According to DFT (r2SCAN), the (100) surface of Fe5Co4Ge [C2/m] (17.2 Å film) has a vacuum work function of 4.29 eV.
According to r2SCAN+D3(BJ), a (11-20)-oriented InGaNAs surface [R3m, #160] (film thickness 3.7 Å) has a conduction band minimum below the vacuum level of 3.70 eV.
At the DFT (PBEsol) level, Ge4C [R-3m, #166] shows a unit-cell edge length a of 3.713 Å and a unit-cell edge length c of 46.08 Å.
According to hybrid DFT (HSE06), the (001) surface of Co4InO8 [F-43m] (12.2 Å film) (remark: doubtful: it includes the strain energy of another functional's geometry) has a surface energy of 0.17 J/m².
According to DFT (r2SCAN), Pt on the Ni site in LiZrNiIn [F-43m, #216] (1 of 8 replaced) has a unit-cell edge length a of 6.341 Å, a mean dopant-site bond length (CN = 8) of 2.803 Å and a volume change per atom of 1.285 %.
At the vdW-DF3-opt1 level, the (11-20) surface of TaGe2 [P6222] (4.1 Å film) (remark: doubtful: it includes the strain energy of another functional's geometry) shows a surface energy of 1.59 J/m².
According to r2SCAN+SOC, neutral Rh on the Ga site (next to 4 Ga, 8 Rh and 2 Sc) in ScRh4Ga3 [Pmmm, #47] (32-atom simulation cell) has an electronic DOS in a window of about ±0.4 eV centered on the Fermi energy of 0.378 states/eV per atom.
At the DFT (r2SCAN) level, a (100)-oriented La2SnO5 surface [Pbam, #55] (film thickness 9.8 Å) shows a surface energy of 0.85 J/m².
At the hybrid DFT (HSE06) level, As on the O site (site 2 of 3) in Ca3MgO4 [Pmmm, #47] (1 of 16 replaced) shows a theoretical largest E_g near the Fermi energy of 2.172 eV, a theoretical occupied-unoccupied gap of 1.219 eV, a total spin magnetic moment of the cell of 1 μ_B and a largest local spin magnetic moment μ_spin of 0.478 μ_B.
At the r2SCAN+rVV10 level, Sb substituting for Pt (next to 5 Se and 1 Te) in Pt2Se3Te [C2/m] (1 in 12) shows a substitution energy of 0.95 eV.
According to hybrid DFT (HSE06), a (100)-oriented ZrIn2Al surface [I4/mmm, #139] (film thickness 8.2 Å) (remark: doubtful: it includes the strain energy of another functional's geometry) has a surface energy of 1.44 J/m².
According to DFT (PBEsol), a (11-20)-oriented TiTa2Ru4Al surface [R-3m, #166] (film thickness 4.3 Å) has a vacuum work function of 4.58 eV.
At the DFT (PBEsol) level, Ca on the Mg site in MgGd3O [R-3m, #166] (1 of 6 replaced) shows an electronic DOS in a window of about ±0.4 eV centered on the Fermi energy of 1.294 states/eV per atom, a spin polarisation near the Fermi level of 1.05 %, a total spin magnetic moment of the cell of 0.127 μ_B and a largest local spin magnetic moment μ_spin of 6.996 μ_B.
According to DFT (PBEsol), Sr substituting for La in BaLaO [P4/nmm] (1 in 8) has a unit-cell edge length a of 4.201 Å, a unit-cell edge length c of 12.66 Å, a mean dopant-site bond length (CN = 4) of 2.506 Å and a volume change per atom of 1.735 %.
According to hybrid DFT (HSE06), the neutral Te vacancy (site 5 of 5) in Sn2Ge4SeTe5 [Pm, #6] (48 atoms per supercell, pure elements as reference) (remark: doubtful: it includes the strain energy of another functional's geometry) has an energy of formation of 1.89 eV.
At the DFT (r2SCAN) level, SrCuBiS3 [P21/m, #11] shows a theoretical minimum direct energy gap of 1.218 eV.
According to PET-MAD-S 1.6 (machine-learned potential), a (001)-oriented BaTeS3 surface [Pnma, #62] (film thickness 5.5 Å) has a surface energy of 0.30 J/m².
At the DFT (r2SCAN) level, Ni on the Li site in lithium niobite (LiNbO2) (1 of 8 replaced) shows a substitution energy of 4.77 eV.
According to DFT (r2SCAN), Ca6O5F [C2/m, #12] has an electronic DOS in a window of about ±0.4 eV centered on the Fermi energy of 0.192 states/eV per atom.
At the v2-sregTM level, the neutral Rb vacancy (17-fold site) in Rb5Hg19 [I4/m, #87] (24-atom simulation cell) shows an electronic DOS in a window of about ±0.4 eV centered on the Fermi energy of 0.343 states/eV per atom.
At the DFT (r2SCAN) level, the (110) surface of Y4ScCu5 [P4/mmm] (9.6 Å film) shows a mean distance to the closest neighbouring atom of 2.758 Å, an extent of the slab's atomic coordinates along the surface normal of 7.550 Å and a minimum nearest-neighbour distance of 2.593 Å.
According to DFT (r2SCAN), B on the Si site in Ca2GeSiN4 [I-4, #82] (1 of 4 replaced) has a unit-cell edge length a of 5.311 Å, a unit-cell edge length c of 6.998 Å, a mean dopant-site bond length (CN = 4) of 1.622 Å and a volume change per atom of -1.976 %.
According to hybrid DFT (HSE06), Si substituting for Sn in chalcopyrite ZnSnAs2 [I-42d] (1 in 8) has a substitution energy of 0.11 eV.
According to DFT (PBEsol), a (110)-oriented CoNiCu3Al5 surface [P4mm, #99] (film thickness 8.2 Å) has a magnetic moment of 0.02 μ_B/atom.
According to HISS, the (001) surface of ScIrO4 [P21/c] (3.5 Å film) has a theoretical minimum direct energy gap of 2.643 eV.
At the r2SCAN+SOC level, Ag substituting for Rh in RhAl5 [I4/mcm] (25% Ag) shows an electronic DOS in a window of about ±0.4 eV centered on the Fermi energy of 0.274 states/eV per atom.
At the DFT (PBEsol) level, neutral Sn on the Zr site in Zr6AuSn [Pm-3, #200] (32-atom simulation cell) shows an electronic DOS in a window of about ±0.4 eV centered on the Fermi energy of 0.909 states/eV per atom.
At the DFT (r2SCAN) level, a (10-11)-oriented W7Ni6 surface [R-3m, #166] (film thickness 4.1 Å) shows a mean distance to the closest neighbouring atom of 2.442 Å, an extent of the slab's atomic coordinates along the surface normal of 3.301 Å and a minimum nearest-neighbour distance of 2.348 Å.
At the hybrid DFT (HSE06) level, Al8P3As4Sb [Pm, #6] shows a unit-cell edge length a of 6.560 Å, a lattice constant b of 3.998 Å and a unit-cell edge length c of 13.87 Å.
At the r2SCAN+D3(BJ)-ATM level, Y on the Ca site in LiCaCl3 [R3c, #161] (1 of 6 replaced) shows a total spin magnetic moment of the cell of 1 μ_B and a largest local spin magnetic moment μ_spin of 0.497 μ_B.
According to hybrid DFT (HSE06), Sr8SnPbO12 [R-3, #148] has a theoretical electronic band gap of 3.75 eV.
According to PET-OMAD-S (machine-learned potential), GaB4P4Sb [I-4, #82] has a stiffness matrix element C44 of 112.7 GPa, a Poisson's ratio ν_H in the Hill approximation of 0.206, an estimated Vickers hardness (empirical correlation) of 14.43 GPa, an isotropic aggregate V_P of 7.805 km s⁻¹, a polycrystalline transverse sound velocity of 4.749 km s⁻¹ and a Debye temperature from elastic constants of 647.2 K.